Computed values

Within r2SCAN, the V_Al–He complex in tetragonal Al2 Cu1 (I4/mcm) (helium with 9 Al and 4 Cu in its coordination shell) is found to have a Bader charge of He of -0.09 e and a Bader volume of He of 6.6 Å³.
One He atom in Zr2Al2O7 glass (energetically preferred site in one glass model, centered 2.29 Å from the nearest atom of the unperturbed network, closest approach He–O at 2.38 Å, guest at rest) was studied in r²SCAN+rVV10 (remark: a learned potential made the glass), where its Bader charge of He equals -0.03 e, its largest displacement of an atom of the glass equals 0.11 Å and its strain energy of the glass equals 0.02 eV.